Computed values

With DD-r2SCAN, we obtain for a Te dopant on an O site in baddeleyite-type hafnium oxide (O sublattice position coordinated by 4 Hf atoms, mean separation 2.20 Å, total spin magnetization 0 μB (charge state +4), 1 μB (charge state +3)) (remark: it has rearranged away from the named sites; one charge is never the lowest (negative U); an unsure charge correction; the host also self-traps holes; such barriers missed their lab check, and real ones can be far lower) a height of the crossing point above the initial-state minimum in the configuration coordinate diagram, hole capture at q = +3 of 0.53 eV and a nonradiative hole capture barrier in the Marcus approximation, charge state +3 before capture of 0.48 eV. Calculations on the gas-phase reaction Bi(CF3)Cl2 → BiCl2 + CF3 with CCSD(T)//PBE0-D3(BJ) (remark: not checked against measurements) yield a bond dissociation enthalpy, ΔH_298 of 186.6 kJ mol⁻¹. Calculations on the (411) twin boundary in rutile SnO2 with DFT-HSE06 (remark: not checked against measurements; a lower structure may exist; the cut leaves faces that lie above the crystal's plain ones) yield a work of separation of the interface of 1.62 J/m2. With ωB97M-V/C-PCM//B3LYP-D4, we obtain for Ga-P bond breaking by OH⁻(aq) in GaP modeled as a Ga(OH)<sub>2</sub>(H<sub>2</sub>O)-PH<sub>2</sub> cluster (no further explicit waters, etchant at 1 mol/L, hydrolysis) (remark: this method missed its lab check; includes the metal's uptake of water; the metal may hold too few waters; with so few waters the separated reactants lie too high, so the etchant seems too reactive) a ΔG(separated reactants → reactant complex) at 25 °C of -132.6 kJ mol⁻¹, a Gibbs energy of activation Δ‡G at 25 °C referenced to the separated reactants (Ga–O bond making, Ga–P bond breaking, hydrogen transfer) of -34.3 kJ mol⁻¹ and a ΔG<sub>PC</sub> relative to isolated reactants (T = 25 °C) of -137.8 kJ mol⁻¹. Calculations on gaseous AuI2 (name: gold diiodide) with r2SCAN-D4//ωB97X-D3(BJ) (remark: not checked against measurements) yield a vertical ionization energy of 8.75 eV. Calculations on thermally activated (plasma-free) ALD of MoSi<sub>2</sub> on tetragonal MoSi<sub>2</sub>(112) with Si termination, exposures in the order MoO<sub>2</sub>Cl<sub>2</sub>, SiH<sub>4</sub>, H<sub>2</sub> (doses: 10 Pa for 2 s then 100 Pa for 10 s then 100 Pa for 10 s, with 5 s purges) with a mean-field microkinetic model on r2SCAN+rVV10//rev-vdW-DF2 (worse than guessing on published processes) (remark: this model missed its lab check; some by-products' volatility is assumed; saturation is unsure, as dense layers rebuild the surface; no growth of MoSi2, with solid SiO2 favoured; that may be false, as this functional puts deposition too far uphill; not yet steady) yield a net Mo GPC at 100 °C of 0.018 atoms/nm² and a net Si GPC at 100 °C of 0.0084 atoms/nm². Calculations on the reaction Sc(CH3C(O)CHC(CH2)O)(acac)2* → Sc(acac)2* + CH3C(O)CHC(CH2)O* on Al/Sc-terminated Al3Sc(111) (acac: acetylacetonate) with RPBE//rev-vdW-DF2 (remark: the top lies below the separated reactants or products) yield an intrinsic activation energy of the surface step, from the adsorbed reactant of -0.12 eV. With DFT-r2SCAN, we obtain for interstitial O in a stack of amorphous HfO2 between TiN(001) electrodes (1.9 Å from the electrode's outer plane at interface 2, 8.6×10¹³ per cm²) (remark: one site in one model; the defect moves or rebonds away from this site) a Bader electron transfer from the defect to the electrode of -0.82, a nearest-neighbor distance of the O atom, to Hf of 1.95 Å and a net atomic charge of O from Bader analysis of -1.30 e. With RPBE + dilute-defect thermodynamics, we obtain for a vacant Al site in Al<sub>5</sub>Mo [#167] (Wyckoff mult. 18, site symm. .2) (remark: the same calculation in r2SCAN missed its lab check on diffusion in compounds) an E<sub>f</sub>^eff (300 °C, stoichiometric) of 0.78 eV, an apparent activation energy of defect formation at 300 °C for a 0.2 at.% Al excess of 0.91 eV and an apparent activation energy of defect formation at 300 °C for a 0.2 at.% Mo excess of 0.41 eV. Calculations on an O vacancy near the interface between amorphous Al<sub>2</sub>O<sub>3</sub> and bixbyite In<sub>2</sub>O<sub>3</sub>(001), Al<sub>2</sub>O<sub>3</sub> on top (layer: amorphous Al<sub>2</sub>O<sub>3</sub>, distance from interface 1: 0.1 Å, bonded atoms: 2 Al + 2 In) with DFT-r2SCAN (remark: one site in one model; one charge is only metastable; includes a wider rearrangement of the stack; not converged with the cell's size; the same calculation in HSE06 missed its lab check) yield a +1/0 transition level above the VBM of bixbyite In<sub>2</sub>O<sub>3</sub> of 1.85 eV. Calculations on Cu on Si's site in zinc-blende GeSi [F-43m] with DFT-HSE06 (remark: less sure for a partly filled d or f shell; a lower state may be missing; a charge may not be stable; this method missed its lab check) yield a (+1/0) defect level above the top of the valence band of 0.02 eV and a (+1/0) defect level below the bottom of the conduction band of 1.07 eV. Calculations on atomic O adsorbed on amorphous SiO2 with 4.1 Si-CH3 per nm² (coverage of 0.69 nm⁻²) with r2SCAN+rVV10 (remark: one small patch, and a learned potential made the glass; at best metastable, as a reacted form is lower in r2SCAN+rVV10; a bond of the surface opens) yield an adsorbate net charge from Bader analysis of -0.86 e, a change in vacuum level on adsorption of 0.09 eV and an absolute Hirshfeld spin moment of the adsorbate of 0.00 Bohr magnetons. With rev-vdW-DF2, we obtain for the reaction SiHF3* → SiHF2* + F* on Co/Si-terminated CoSi(100) (remark: not checked against measurements) a reaction energy E<sub>rxn</sub>, non-interacting separate adsorbates of 0.30 eV. With B2GP-PLYP-D3(BJ)//ωB97X-D3(BJ), we obtain for gaseous ZnMe(iPr) (name: isopropyl(methyl)zinc) (remark: not checked against measurements) an adiabatic ionization potential of 8.00 eV. Calculations on AlHF(ads) → AlF(ads) + H(ads) on IrAl(110) with mixed Al/Ir termination with harmonic transition-state theory on optB88-vdW//rev-vdW-DF2 (remark: the same calculation in rev-vdW-DF2 missed its lab check on barriers) yield a log10(k<sub>rev</sub>/s⁻¹) at 300 °C, per site at unit coverages of 10.7. Calculations on Ti-doped polar orthorhombic ZrO<sub>2</sub> (Pca2₁) with Ti on 6.25% of cation sites (single-domain (111) epitaxial film at -3% in-plane biaxial strain, single Zr<sub>30</sub>Ti<sub>2</sub>O<sub>64</sub> SQS, 1 ∥ long axis, 3 ∥ polarization defined relative to the fluorite phase) with r2SCAN+rVV10 (remark: not checked against measurements) yield a stiffness matrix element C44 of 89 GPa, a stiffness matrix element C55 of 101 GPa and a stiffness matrix element C66 of 138 GPa. With rev-vdW-DF2, we obtain for NH adsorbed on Ru(0001), with a full layer of H in fcc hollows (coverage 0.99 per nm², reacted: NH2 (with H from the surface, on Ru)) (remark: not checked against measurements; other products may be lower) a ΔE<sub>ads</sub>, reactive, from the gas phase (exothermic < 0) of -4.41 eV. With r2SCAN+rVV10, we obtain for a Zn atom (bonded to 2 C, and to O and Zn of the surface) of intact adsorbed ZnMe2 on bare a-InGaZnO<sub>4</sub> (surface coverage 0.86 nm⁻²) (remark: one small patch, and a learned potential made the glass; at best metastable, as a reacted form is lower) a shortest Zn–C bond length of 1.93 Å, a Zn-C bond length (max) of 2.10 Å, a length of the Zn-O bond to the substrate of 2.08 Å, a Zn–Zn bond length to the surface of 2.66 Å and a height h above the top non-H atom of the adsorbate-free slab of 0.6 Å. With RPBE//rev-vdW-DF2, we obtain for Co<sub>3</sub>Si [#194] (remark: not checked against measurements) a Gibbs free energy of formation at 200 °C (harmonic approximation) of -0.219 eV atom⁻¹, a Gibbs free energy of formation at 300 °C (harmonic approximation) of -0.218 eV atom⁻¹ and a Gibbs free energy of formation at 400 °C (harmonic approximation) of -0.218 eV atom⁻¹. Calculations on the gas-phase reaction SiMe3(iBu) → SiHMe3 + Me2C=CH2 with r2SCAN-D4//PBE0-D3(BJ) (remark: not checked against measurements) yield a ΔH_298K for the reaction of 104.9 kJ mol⁻¹. With DFT-r2SCAN, we obtain for heavily silicon-doped SnO<sub>2</sub> (P42/mnm) with 3.12% tin-site substitution (8.6×10²⁰ cm⁻³) (periodically doped with neutral impurities, r2SCAN cell parameters from before doping, excluding SOC) (remark: not checked against measurements) a conduction-band velocity normalised to the undoped value, after correction for supercell folding, at the energy to which one electron per dopant would fill the band of 1, a fraction of spectral weight remaining in the unfolded conduction band at the one-electron-per-dopant filling level of 99 %, a Si-projected weight of the conduction band at the E<sub>F</sub> expected for one electron per dopant of 0.7 % and a wavefunction weight of the undoped conduction band on the replaced atom, at the nominal Fermi level for one electron per impurity atom of 1.7 %. With transition-state theory on r2SCAN+rVV10, we obtain for an isolated Mo adatom on W(110) whose top layer contains Si at a fraction of 1/4 (remark: not checked against measurements; the added element's arrangement is assumed) a hop frequency per pathway in the easiest direction at 25 °C of 1.2e-08 s⁻¹, a hop frequency per pathway in the easiest direction at 100 °C of 0.00017 s⁻¹, a hop frequency per pathway in the easiest direction at 250 °C of 8.6 s⁻¹ and a hop frequency per pathway in the easiest direction at 400 °C of 3500 s⁻¹. Calculations on a slab model of the tetragonal ZrO<sub>2</sub> (110) surface (P42/nmc, free-standing, 6 cation layers) (1 O removed from each face of the 26 Å² slab cell with 2 F added for each one, indexed using cell edges of 3.6, 3.6 and 5.2 Å) with LDA on r2SCAN+rVV10 geometries (remark: not checked against measurements) yield a ΔE<sub>bulk</sub> of the parent phase relative to the m-phase (P21/c) of 54.7 meV per cation. Calculations on the gas-phase dissociation SnMeF2 → SnMeF + F with PBE0-D3(BJ)//ωB97X-D3(BJ) (remark: not checked against measurements) yield a D_0 of 3.54 eV. Calculations on a vacancy of As in zinc-blende GaAs [F-43m] (charge 0, spin 1/2, about Cs symmetry, nucleus: Ga with 4 As at 2.45 to 2.46 Å, 4.14 Å from the atom with the most spin, mean of 2 alike) with DFT-HSE06 (remark: this charge is never the stable one; the isotropic part lacks core polarization) yield a gallium-69 hyperfine parameter along the principal axis of weakest coupling of 133 MHz, an intermediate-magnitude principal value of the ⁶⁹Ga hyperfine tensor of 135 MHz and a largest-magnitude principal value of the ⁶⁹Ga hyperfine tensor of 152 MHz. With RPBE on rescaled r2SCAN geometries, we obtain for a suspended (111)-oriented film, 1.13 nm in thickness, of PtAl [#198] (asymmetric slab of 16 atomic layers, Pt-terminated top surface cut 0.87 Å above the next Al layer) (remark: not checked against measurements) an energy per atom relative to the bulk crystal at 0 K of 0.274 eV atom⁻¹ and an effective surface energy γ<sub>eff</sub> at 0 K (excess energy per nominal area) of 1.66 J/m2. With HSE06 on r2SCAN+rVV10 geometries, we obtain for HfO<sub>2</sub>:(In,Nb) in the polar Pca2₁ phase, on 12.5% and 12.5% of cation sites respectively (zero stress, one Hf<sub>24</sub>In<sub>4</sub>Nb<sub>4</sub>O<sub>64</sub> special quasirandom structure (SQS)) (remark: not checked against measurements) a theoretical band gap (counting any defect levels) of 4.58 eV. Calculations on Si on Se's site in wurtzite CdSe [P63mc] with DFT-HSE06 (remark: a further charge may be stable) yield a most positive stable charge state of 4 e and a lowest stable net charge of -1 e. With rev-vdW-DF2, we obtain for P(CH<sub>3</sub>)<sub>2</sub>* dissociation into PCH<sub>3</sub>* and CH<sub>3</sub>* on Cu(111) (remark: this method missed its lab check) an intrinsic activation energy of the surface step, from the adsorbed reactant of 1.28 eV. With PBEsol on r2SCAN+rVV10 geometries, we obtain for a proton bound to O at the 180° domain wall on (100) in tetragonal PbTiO3 (with a and b clamped to SrTiO3, charge +1, defect at (0, 0.5, 0.5) of the non-polar parent's cell, one defect per 65 Å² of wall, wall moving held flat) (remark: not checked against measurements) a clean-wall barrier for an equal wall area of 0.317 eV. Calculations on substitutional Al on the Zr site in amorphous Zr<sub>61</sub>Ni<sub>39</sub> (mean of the per-site values) with DFT-r2SCAN (remark: not checked against measurements; a learned potential made the glass; only 1 site gave a value; sites were chosen for an easy hop of the host's atom) yield an E<sub>bind</sub> to an adjacent Zr vacancy (> 0 for attraction) of 0.11 eV. Calculations on a pair of neutral Cr and Pd atoms in vacuum (pair energy minus the sum of the isolated-atom energies, lowest state found) with scalar-relativistic LDA (remark: not checked against measurements) yield a V(r = 0.6 Å) of 993.2 eV, a V(r = 0.7 Å) of 543.6 eV, a V(r = 0.8 Å) of 310.1 eV, a V(r = 0.9 Å) of 184.0 eV, a V(r = 1 Å) of 111.8 eV and a V(r = 1.1 Å) of 68.05 eV.